Calculated properties

Compound; System; Functional; Result
TS2 structure on the Hf–O cleavage pathway of Hf(OH)3-OHf(OH)3 (a molecular model of HfO2) reacting with H3PO4 in water; "4 further explicit waters, etchant at 1 mol/L, a path on which the metal first binds the new group; at this point: H transfer"; B3LYP-D4/C-PCM; "Hf(central)–O(leaving) bond length 2.362 Å; imaginary frequency magnitude 622 cm-1"
the second intermediate in the aqueous cleavage of the Hf-O bond of Hf(OH)3-OHf(OH)3 (a cluster model of HfO2) by HF; "1 further explicit water, etchant at 1 mol/L, a path on which the metal first binds the new group; at this point: with the bond whole and a new group other than water on the metal"; B3LYP-D4/C-PCM; "Hf(central)–O(leaving) bond length 2.185 Å; d(Hf–F) of the new bond 2.002 Å; angle θ between the newly formed bond and the bond to the leaving group (LG) 176 °"